crystal  symmetry  case  functional  density of states within about 0.4 eV of the Fermi level [states/eV per atom]
Hf2NbMo3  R-3m  neutral missing Nb atom, 24-atom simulation cell  MS-PBEl  0.854
Ti3Nb2C4  C2/m  -  WC  0.357